Relaxed structures from a DFT study of Ca on Hf's site next to interstitial Cu in HfO2 (P21/c)

They can include metastable forms, forms that only their symmetry keeps from distorting, and reference structures, such as a clean host or a free molecule. Many lattices were held, and may come from another functional. Learned potentials proposed many of the starting structures, and made any amorphous part.

A supercell with the defect (1 Ca, 1 Cu, 47 Hf and 96 O atoms, charge +2, net moment 1 μB), relaxed in HSE06:
145
Lattice="-4.2489 10.3633 -5.2169 4.2489 10.3633 5.2169 11.0918 -5.1816 -5.2374" pbc="T T T"
Hf 7.649 5.41 -8.924
O 6.174 6.546 -7.961
Cu 8.953 2.563 -7.778
O 6.595 3.911 -7.792
O 6.659 9.044 -7.745
O 8.55 0.957 -7.063
O 8.499 6.016 -7.052
O 3.385 6.065 -7.066
O 8.505 11.235 -7.052
Hf 5.144 10.141 -6.784
Hf 5.065 4.956 -6.747
Hf 2.258 7.558 -6.365
Hf 7.312 7.552 -6.326
O 9.114 3.357 -6.155
Ca 7.003 2.41 -6.132
O 8.997 -1.665 -6.036
O 3.9 3.426 -6.033
O -1.181 8.649 -5.977
O 9.028 8.637 -6.045
O 3.898 8.721 -6.031
O 10.859 1.253 -5.362
O 0.658 6.469 -5.376
O 5.729 6.49 -5.367
O 5.746 11.622 -5.368
O 10.843 -3.928 -5.343
O 10.868 6.453 -5.342
O 0.625 11.635 -5.306
O 10.946 11.612 -5.343
O 5.554 1.102 -5.169
O 1.189 9.162 -5.167
O 6.23 9.113 -5.14
O 6.041 4.031 -5.013
O 8.044 6.886 -4.458
O 2.984 12.051 -4.504
O 2.932 6.917 -4.45
O -2.155 12.01 -4.417
O 8.052 12.065 -4.442
Hf -0.204 7.993 -4.267
Hf 9.74 -2.359 -4.16
Hf 4.664 8.003 -4.153
Hf 4.671 13.178 -4.169
O 8.051 1.677 -4.132
Hf 4.592 2.794 -4.095
Hf 9.829 2.796 -4.118
Hf 9.731 7.978 -4.15
Hf -0.472 13.156 -4.133
Hf 9.76 13.158 -4.123
Hf 6.762 0.118 -3.696
Hf 12.017 0.212 -3.723
Hf 1.788 5.391 -3.704
Hf 6.844 5.415 -3.705
Hf 12.006 5.413 -3.705
Hf 11.903 10.497 -3.698
Hf 1.808 10.616 -3.7
Hf 6.87 10.577 -3.712
Hf 6.871 15.745 -3.733
O 8.603 4.313 -3.507
O 8.549 -0.92 -3.399
O 3.449 4.311 -3.384
O 3.477 9.491 -3.412
O 8.559 9.455 -3.416
O 8.545 14.638 -3.416
O 3.456 14.655 -3.401
O -1.685 9.321 -3.339
O 10.467 1.337 -2.752
O 0.214 6.539 -2.753
O 10.345 11.607 -2.788
O 5.3 11.701 -2.752
O 5.285 6.523 -2.731
O 10.424 6.518 -2.744
O 0.184 11.68 -2.712
O 5.315 16.877 -2.749
O 5.296 1.335 -2.646
O 0.692 9.052 -2.551
O 5.775 -1.333 -2.514
O 0.682 3.844 -2.502
O 10.901 3.838 -2.537
O 5.756 3.863 -2.465
O 5.779 9.024 -2.516
O 10.906 9.03 -2.513
O 0.672 14.205 -2.488
O 5.78 14.212 -2.523
O 7.703 1.001 -1.962
O 2.492 0.859 -1.812
O 2.492 6.059 -1.811
O 7.611 6.053 -1.833
O 12.736 6.054 -1.832
O 7.582 11.215 -1.811
O 2.518 11.273 -1.838
O 2.5 16.438 -1.749
Hf 9.323 4.971 -1.57
Hf 4.223 15.325 -1.553
Hf 4.207 -0.18 -1.544
Hf -0.836 4.923 -1.528
Hf 4.205 4.976 -1.509
Hf 9.297 10.142 -1.528
Hf -0.824 10.229 -1.502
Hf 4.231 10.155 -1.54
Hf -0.887 15.329 -1.524
Hf 1.332 2.353 -1.077
Hf 6.41 2.437 -1.084
Hf 11.579 2.374 -1.096
Hf 6.425 7.55 -1.099
Hf 11.541 7.544 -1.1
Hf 1.346 7.57 -1.094
Hf 6.429 12.738 -1.105
Hf 1.35 12.76 -1.075
Hf 1.311 17.969 -1.1
O 3.037 3.454 -0.788
O 8.144 3.497 -0.821
O 13.293 3.453 -0.809
O 8.137 8.62 -0.81
O 3.036 8.666 -0.805
O 3.041 13.848 -0.789
O 4.861 6.437 -0.11
O 9.977 6.413 -0.145
O 4.852 11.626 -0.129
O 0.248 3.91 0.105
O 5.348 3.926 0.129
O 10.471 3.915 0.072
O 10.468 9.034 0.083
O 0.236 9.132 0.098
O 5.349 9.107 0.1
O 0.221 14.275 0.119
O 5.344 14.317 0.094
O 0.262 19.465 0.106
O 2.069 6.912 0.786
O 7.163 6.884 0.8
O 12.308 6.875 0.755
O 2.08 12.09 0.798
O 7.112 12.118 0.82
O 2.097 17.344 1.011
Hf 3.788 7.99 1.073
Hf 8.869 7.958 1.057
Hf 3.795 13.176 1.077
Hf 5.997 5.394 1.542
Hf 5.996 10.579 1.508
O 2.622 4.306 1.806
O 2.617 9.491 1.811
O 7.722 9.491 1.805
O 2.599 14.678 1.82
O 4.447 6.527 2.502
O 4.441 11.697 2.498
O 4.928 9.022 2.72
Hf 3.349 10.148 3.691
